At the HSE06 with spin-orbit coupling level, SnIn₃Pt₃PdTi₄Li₃ (#160) shows a computed Eg of 0.97 eV.
At the HSE06 hybrid DFT level, Rb2Si2O5 (P21/c) shows a computed Eg of 5.98 eV.
At the r2SCAN meta-GGA level, PbSi (#216) shows a computed Eg of 0.00 eV.
At the HSE06 hybrid DFT level, In₂ZnRh (#136) shows a computed Eg of 0.00 eV.
At the HSE06 hybrid DFT level, (SF₃)(BF₄) (trifluorosulfonium tetrafluoroborate) (#143) shows a computed Eg of 7.74 eV.
According to HSE06 hybrid DFT, Ga₂AuIr₈Ta₉Si₇ (#119) has a computed Eg of 1.43 eV.
At the TASK level, SnCaSr₂BaSeS₄ (#1) shows a computed Eg of 2.57 eV.
At the HSE06 hybrid DFT level, ordered Mg₀.₅Zn₀.₅O (#26) shows a computed Eg of 3.84 eV. As measured, Mg0.5Zn0.5O (alloy) has a band gap of 4.5 eV (film).
At the HSE06 hybrid DFT level, Sr6BiS2ClF10 (I4mm) shows a computed Eg of 1.34 eV.
At the GW (G0W0@r2SCAN) level, MgSi₃P₂ (#119) shows a computed Eg of 1.00 eV.
At the HSE06 hybrid DFT level, Si2B2O7 (Pmn21) shows a computed Eg of 8.20 eV.
At the r2SCAN meta-GGA level, Ti₈O₅N₃F₈ (#6) shows a computed Eg of 0.06 eV.
At the HSE06 hybrid DFT level, Tl₁₁Nb₃O₁₅Te (#146) shows a computed Eg of 3.28 eV.
According to HSE06 hybrid DFT, YCs₃Sb₂ (#72) has a computed Eg of 1.31 eV.
At the HSE06 hybrid DFT level, CsTaBr₆ (cesium hexabromotantalate(V)) (#148) shows a computed Eg of 2.96 eV.
At the r2SCAN meta-GGA level, Ti₂LiO₄ spinel shows a computed Eg of 0.00 eV.
At the rev-vdW-DF2 level, Ta₃N (#71) shows a computed Eg of 0.00 eV.
At the r2SCAN+U level, manganese metagermanate ilmenite shows a computed Eg of 2.58 eV.
At the HSE06 hybrid DFT level, double perovskite MgLa₂GeO₆ shows a computed Eg of 6.11 eV.
According to r2SCANh, Ta₂Lu₃NaRb₄O₁₂ (#18) has a computed Eg of 5.00 eV.
At the HSE06 hybrid DFT level, Ta₃CeSe₆ (#182) shows a computed Eg of 0.89 eV.
At the r2SCAN meta-GGA level, Ta₃B₂ (#127) shows a computed Eg of 0.00 eV.
At the HSE06 hybrid DFT level, WB₂S₄ (#164) shows a computed Eg of 1.87 eV.
According to HSE06 hybrid DFT, SnPd₃O₈ (#10) has a computed Eg of 2.19 eV.
According to HSE06 hybrid DFT, BaAgCuSiTe4 (P31) has a computed Eg of 1.72 eV.
At the HSE06 hybrid DFT level, langbeinite-type Tl₂Mg₂S₃O₁₂ shows a computed Eg of 6.34 eV.
At the HSE06 hybrid DFT level, BeAg₂GeO₄ (#82) shows a computed Eg of 2.20 eV.
At the HSE06 hybrid DFT level, B₂₁O₂₄N₅ (#155) shows a computed Eg of 6.35 eV.
At the DD-r2SCANH with spin-orbit coupling level, Ca3CdO4 (I4/mmm) shows a computed Eg of 4.36 eV.
According to HSE06 hybrid DFT, ZrBr₂ (zirconium dibromide) (#194) has a computed Eg of 1.11 eV.
At the r2SCAN+D4 level, GaGeSe (#164) shows a computed Eg of 0.76 eV.
At the r2SCAN meta-GGA level, NbZrC₂ (#123) shows a computed Eg of 0.00 eV.